Simulation summary

- LiSrAs (space group Pnma): r²SCAN+rVV10 (remark: without LO-TO splitting) highest optical phonon frequency at Γ 362 1/cm
- ScGaO3 (space group C2/m), temperature: 300: Boltzmann equation in PBEsol average phonon thermal conductivity at 300 K from Boltzmann transport with the PBEsol functional 18.97 W/mK
- NaCdF3 (space group R3c): HSE06 hybrid DFT theoretical band gap 5.62 eV
- Cs3Sc2Cl9 (space group R-3c): HSE06 hybrid DFT theoretical smallest direct gap 5.40 eV